When Y3IrAl3SnSi [P-6] is calculated with r2SCAN meta-GGA, the unscreened Drude plasma frequency ħω_p is 2.88 eV, the smallest principal value of unscreened ħω_p is 2.73 eV, the energy of the lowest plasmon mode is 15.09 eV, the solar energy absorption of an opaque layer is 52 %, the luminous transmittance T_lum for a 10 nm thin film is 22 % and the hyperbolic spectral bandwidth Δ(ħω) is 0.00 eV.

We ran r2SCAN meta-GGA on CuMgZr2 [P4mm, No. 99] and found that its unscreened Drude plasma frequency ħω_p is 3.82 eV, its smallest principal value of unscreened ħω_p is 3.63 eV, its energy of the lowest plasmon mode is 13.73 eV, its quasi-static Q_LSPR (−ε1/ε2) at 633 nm is 0.31, its solar energy absorption of an opaque layer is 38 % and its luminous transmittance T_lum for a 10 nm thin film is 21 %.

We ran r2SCAN meta-GGA on Au7GaSb2Sn2 [I4/mmm, No. 139] and found that its unscreened Drude plasma frequency ħω_p is 6.34 eV, its smallest principal value of unscreened ħω_p is 3.58 eV, its energy of the lowest plasmon mode is 9.55 eV, its quasi-static Q_LSPR (−ε1/ε2) at 633 nm is 0.78, its solar energy absorption of an opaque layer is 25 % and its luminous transmittance T_lum for a 10 nm thin film is 25 %.

We ran r2SCAN meta-GGA on CaGeRu2Si [I4mm, No. 107] and found that its unscreened Drude plasma frequency ħω_p is 2.96 eV, its smallest principal value of unscreened ħω_p is 2.04 eV, its energy of the lowest plasmon mode is 19.23 eV, its solar energy absorption of an opaque layer is 50 %, its luminous transmittance T_lum for a 10 nm thin film is 32 % and its hyperbolic spectral bandwidth Δ(ħω) is 0.00 eV.

We ran r2SCAN meta-GGA on CoGa4Ge2Y2 [I4/mmm, No. 139] and found that its unscreened Drude plasma frequency ħω_p is 3.57 eV, its smallest principal value of unscreened ħω_p is 2.09 eV, its energy of the lowest plasmon mode is 15.16 eV, its solar energy absorption of an opaque layer is 48 %, its luminous transmittance T_lum for a 10 nm thin film is 23 % and its hyperbolic spectral bandwidth Δ(ħω) is 0.06 eV.

When In2MgNi3 [P6/mmm, No. 191] is calculated with r2SCAN meta-GGA, the unscreened Drude plasma frequency ħω_p is 4.97 eV, the smallest principal value of unscreened ħω_p is 3.33 eV, the energy of the lowest plasmon mode is 12.56 eV, the quasi-static Q_LSPR (−ε1/ε2) at 633 nm is 0.63, the solar energy absorption of an opaque layer is 37 % and the luminous transmittance T_lum for a 10 nm thin film is 41 %.

We ran r2SCAN meta-GGA on PdPtY2 [Pmn21, No. 31] and found that its unscreened Drude plasma frequency ħω_p is 3.67 eV, its smallest principal value of unscreened ħω_p is 3.04 eV, its energy of the lowest plasmon mode is 11.60 eV, its quasi-static Q_LSPR (−ε1/ε2) at 633 nm is 0.02, its solar energy absorption of an opaque layer is 44 % and its luminous transmittance T_lum for a 10 nm thin film is 33 %.

We ran r2SCAN meta-GGA on InLa [P4/mmm, No. 123] and found that its unscreened Drude plasma frequency ħω_p is 3.59 eV, its smallest principal value of unscreened ħω_p is 2.93 eV, its energy of the lowest plasmon mode is 11.58 eV, its quasi-static Q_LSPR (−ε1/ε2) at 633 nm is 0.17, its solar energy absorption of an opaque layer is 41 % and its luminous transmittance T_lum for a 10 nm thin film is 21 %.